Computed values

PET-OMAD-S (machine-learned potential) predicts that trigonal Ta$_{4}$W$_{5}$ [No. 164] has a ΔH$_{f}$ of -0.09 eV/atom.
r2SCAN meta-GGA predicts that tetragonal Zr$_{2}$WSi$_{2}$ [No. 127] has a ΔH$_{f}$ of -0.78 eV/atom.
HSE06 hybrid DFT predicts that TaCo5Al4 [P4/mmm] (remark: doubtful: it includes the strain energy of another functional's geometry) has a ΔH$_{f}$ of -0.37 eV/atom.
r2SCAN meta-GGA gives tetragonal MgNi$_{4}$As$_{2}$ [No. 136] a ΔH$_{f}$ of -0.33 eV/atom.
SCAN+rVV10 predicts that rhombohedral CaTlTeI [No. 160] has a ΔH$_{f}$ of -1.33 eV/atom.
HSE06 hybrid DFT predicts that cubic Cr$_{3}$Pd [No. 223] has a ΔH$_{f}$ of 1.19 eV/atom.
DFT-LDA gives monoclinic Mg$_{2}$SiGeP$_{2}$As$_{2}$ [No. 5] (remark: doubtful: it includes the strain energy of another functional's geometry) a ΔH$_{f}$ of -0.32 eV/atom.
OFR2 gives rhombohedral NiSnSb [No. 166] (remark: doubtful: it includes the strain energy of another functional's geometry) a ΔH$_{f}$ of -0.10 eV/atom.